Calculated properties

We ran r2SCAN on intermetallic Sc$_{6}$RhIr$_{5}$ (space group Cmmm, No. 65) and found that its shear modulus G is 73.3 GPa, its elastic modulus is 193 GPa, its negative ratio of transverse to axial strain is 0.32, its theoretical density is 11.1 g cm⁻³, its inverse volume compressibility is 176 GPa and its universal anisotropy index (5G_V/G$_{R}$ + K$_{V}$/K$_{R}$ − 6) is 0.14.
We ran r2SCAN+rVV10 shifted to the HSE06 gap on C$_{6}$H$_{10}$AuCl (space group P4$_{1}$, No. 76) and found that its long-wavelength refractive index is 1.77, its ε$_{inf}$ is 3.14, its index of refraction at 589 nm is 1.81, its birefringence Δn at long wavelengths is 0.092, its birefringence at a wavelength of 589 nm is 0.098 and its Abbe number V$_{d}$ is 31.
We ran r2SCAN+U on the calcium manganese tantalum oxide Ca$_{2}$MnTaO$_{6}$ (space group P2$_{1}$/c, No. 14) and found that its m$_{e}$* (⊥ ab) is 0.43 m0, its electron m* (∥ b) is 0.97 m0 and its electron effective mass along a is 1.0 m0.
When the scandium indium sulfide ScInS$_{3}$ (space group Cmc2$_{1}$, No. 36) is calculated with HSE06, the calculated smallest valence-to-conduction band separation at the same k-point is 2.78 eV and the calculated E$_{g}$ (with SOC) is 2.67 eV.
We ran r2SCAN on intermetallic CaAu$_{2}$Al$_{5}$ (space group Immm, No. 71) and found that its bare intraband plasma frequency ħω_p is 5.18 eV, its smallest principal value of unscreened ħω_p is 4.64 eV, its lowest plasmon energy is 14.84 eV, its absorptance averaged over the solar spectrum in the opaque limit is 39 %, its fraction of daylight transmitted by a 10-nm-thick film is 13 % and its spectral width of the hyperbolic regime is 0.00 eV.
We ran r2SCAN on intermetallic InGa$_{8}$Al$_{2}$ (space group C2/m, No. 12) and found that its DOS at the Fermi level is 0.33 per eV per atom.
We ran r2SCAN on the strontium copper bismuth antimonide Sr$_{2}$Cu$_{4}$BiSb$_{3}$ (space group P$\bar{4}$m2, No. 115) and found that its density of states at the Fermi energy including spin-orbit interaction is 0.31 per eV per atom.
When intermetallic TiIrPdCu (space group F$\bar{4}$3m, No. 216) is calculated with r2SCAN, the density of states at the Fermi energy including spin-orbit interaction is 0.27 per eV per atom.
We ran r2SCAN on the cerium magnesium antimonide Ce$_{6}$Mg$_{23}$Sb (space group Fm$\bar{3}$m, No. 225) and found that its total magnetic moment per atom is 0.09 μ_B/atom.
We ran r2SCAN on ordered Ni$_{3}$Ge$_{0.5}$Si$_{0.5}$ (space group P4/mmm, No. 123) and found that its average QTAIM atomic volume of Ni is 10.4 Å3, its average QTAIM atomic volume of Ge is 12.5 Å3 and its average QTAIM atomic volume of Si is 10.9 Å3.
When Ba2Sr(AsO4)2 (space group R-3m) is calculated with r2SCAN, the shear modulus G is 37.4 GPa, the elastic modulus is 97.3 GPa, the negative ratio of transverse to axial strain is 0.30, the theoretical density is 5.35 g cm⁻³, the inverse volume compressibility is 80.2 GPa and the universal anisotropy index (5G_V/G$_{R}$ + K$_{V}$/K$_{R}$ − 6) is 0.23.
When monoclinic MoSm$_{2}$O$_{6}$ is calculated with r2SCAN, the ⟨q$_{Bader}$⟩(Sm) is 2.24 e, the ⟨q$_{Bader}$⟩(Mo) is 2.80 e and the ⟨q$_{Bader}$⟩(O) is -1.21 e.
We ran r2SCAN+rVV10 on C$_{10}$H$_{16}$ClNO (space group P2$_{1}$, No. 4) and found that its stiffness coefficient c$_{44}$ is 3.2 GPa, its stiffness coefficient c$_{55}$ is 0.9 GPa, its stiffness coefficient c$_{66}$ is 5.2 GPa, its stiffness coefficient c$_{15}$ is 0.8 GPa, its stiffness coefficient c$_{25}$ is 1.9 GPa and its stiffness coefficient c$_{35}$ is 2.6 GPa.
When CoGe(BO3)2 (space group R-3) is calculated with r2SCAN+U, the magnetic polarization J is 0.40 T.
We ran r2SCAN on intermetallic FeCoRh$_{6}$ (space group P4/mmm, No. 123) and found that its electric field gradient V$_{zz}$ at Fe is -0.61 ×10²¹ V/m², its η$_{Q}$(Fe) is 0.00, its electric field gradient V$_{zz}$ at Co is 0.99 ×10²¹ V/m², its η$_{Q}$(Co) is 0.00, its magnitude of the Co quadrupole coupling constant is 10.0 MHz and its position of the highest-frequency peak in the cobalt NQR spectrum is 2.15 MHz.
We ran r2SCAN on CaNi2Sn (space group R-3m) and found that its ε$_{2}$^inter(0.5 eV) is 2.5, its ε$_{2}$^inter(0.75 eV) is 2.2, its ε$_{2}$^inter(1 eV) is 5.3, its ε$_{2}$^inter(1.25 eV) is 13, its ε$_{2}$^inter(1.5 eV) is 12 and its ε$_{2}$^inter(2 eV) is 8.4.
When the cesium palladium chloride CsPd$_{2}$Cl$_{5}$ (space group Pnma, No. 62) is calculated with r2SCAN+rVV10, the incompressibility is 17 GPa.
We ran r2SCAN with spin–orbit coupling on the thallium yttrium zinc selenide TlYZnSe$_{3}$ (space group Cmcm, No. 63) and found that its valence-band spin splitting is 0.00 meV, its spin-splitting coefficient α$_{VB}$ is 0.00 eV Å, its SOC-induced conduction-band spin splitting is 0.00 meV and its conduction-band spin-splitting constant α is 0.00 eV Å.
When the barium iron molybdenum oxide Ba$_{4}$Fe$_{3}$MoO$_{12}$ (space group P4/mmm, No. 123) is calculated with r2SCAN+U shifted to the HSE06 gap, the calculated onset energy in excess of the band gap E$_{g}$ is 0.37 eV, the absorption threshold for vertical transitions at α = 10 μm⁻¹ is 1.68 eV, the absorption coefficient at 589 nm from direct transitions is 19 per μm and the maximum theoretical PV efficiency for a 0.5-micrometer-thick absorber (direct absorption only) is 21.8 %.
We ran r2SCAN+U on Ac2CuRuO6 (space group I4/m) and found that its volume is 12.9 Å³/atom.
When ordered CoAs$_{0.75}$P$_{0.25}$ (space group Pm, No. 6) is calculated with r2SCAN, the plasma frequency is 3.60 eV, the Fermi velocity v$_{F}$ (rms) is 4.40 ×10⁵ m/s, the ρ·λ is 17.7 ×10⁻¹⁶ Ω m², the minimum plasma frequency is 3.00 eV, the max. plasma freq. is 4.28 eV and the ρ × λ (best axis) is 12.6 ×10⁻¹⁶ Ω m².
When Sn5PSe4 (space group I4/mmm) is calculated with r2SCAN+rVV10, the DOS at the Fermi level is 0.27 per eV per atom.
We ran r2SCAN on the lanthanum iridium arsenide LaIrAs (space group P6$_{3}$/mmc, No. 194) (remark: metallic, and in good metals electrons carry most of the heat) and found that its Pugh's ratio B/G is 3.94, its longitudinal sound velocity is 3.97 km/s, its transverse elastic wave velocity v$_{t}$ is 1.73 km/s, its Debye sound velocity v$_{D}$ is 1.95 km/s, its Debye temperature is 207 K and its κ$_{ph}$,min is 0.52 W m⁻¹ K⁻¹.
We ran r2SCAN shifted to the HSE06 gap on the lithium cobalt nitride Li$_{8}$CoN$_{3}$ (space group C2/m, No. 12) and found that its calculated onset energy in excess of the band gap E$_{g}$ is 0.01 eV, its absorption threshold for vertical transitions at α = 10 μm⁻¹ is 2.11 eV, its absorption coefficient at 589 nm from direct transitions is 9.8 per μm and its maximum theoretical PV efficiency for a 0.5-micrometer-thick absorber (direct absorption only) is 31.7 %.